Calculated properties

formula	system	method	remark	result
freestanding (110)-oriented HfO₂ thin film 8 cation layers thick, cut from the ferroelectric orthorhombic Pca2_1 phase	polar direction c, at the film's own equilibrium in-plane lattice, areas of the bulk-truncated cell, no surface passivation	LDA on r²SCAN+rVV10 geometries	not checked against measurements	surface energy (mean of both faces) 1.87 J/m2; energy relative to the bulk monoclinic (P21/c) phase 581.1 meV per cation; energy of the crystal that it was cut from relative to the bulk monoclinic (P21/c) phase 48.6 meV per cation; magnitude of the difference between its faces' vacuum levels 0.01 eV
isolated slab with 8 metal-atom layers built from bulk P21/c ZrO₂ in the (1̄01) orientation	HCl adsorbed on both faces, 3 per 35 Å² on each	r²SCAN on r²SCAN+rVV10 geometries	not checked against measurements	surface energy (mean of both faces, relative to the crystal and free HCl at 0 K) -0.30 J/m2; energy relative to the bulk monoclinic (P21/c) phase and free HCl at 0 K -83.9 meV per cation; energy change from the bare film (per HCl taken up, negative if favorable) -1.302 eV
isolated slab with 3 metal-atom layers built from bulk P21/c Hf₀.₅Zr₀.₅O₂ in the (001) orientation	Hf and Zr alternating from plane to plane, clean and uncapped	PBEsol on r²SCAN+rVV10 geometries	not checked against measurements; it may have no barrier to the lower form; only metastable	surface energy (mean of both faces) 1.78 J/m2; energy relative to the bulk monoclinic (P21/c) phase 986.9 meV per cation; magnitude of the difference between its faces' vacuum levels 0.30 eV